crystal	symmetry	method	mean bond length between the Nb site and its 3 nearest neighbours [angstrom]
NbTi₃C₂	Pm	r2SCAN meta-GGA	2.172